At the DD-r²SCAN level, a vacant Si site in zinc blende SiGe (No. 216) (alloy with ordered site occupancy, spin-only moment 2 μ_B at charge state 0, 3 μ_B at charge state -1, higher-energy metastable configuration at charge state 0) (remark: the spin is unsure; such values missed their lab check) shows an emission bandwidth at 0 K for electron capture by a center of charge 0 of 0.09 eV and a PL FWHM (0 K, hole capture, initial charge -1) of 0.05 eV.